When intermetallic NiPd [P4/nmm, tetragonal] is calculated with PET-OMat-S (machine-learned potential), the bulk modulus is 179 GPa.